Computed values

Compound; System; Functional; Remark; Indium-115 quadrupolar coupling C_Q [MHz]
a-InGaZnO₄ obtained at a quenching rate of 3 K ps⁻¹; In atom (bonded to 6 O at 2.10 to 2.51 Å), melt-quench model no. 3, without defects; LAK on r2SCAN geometries; "such values missed their lab check, which had only other elements; a learned potential made the glass"; -255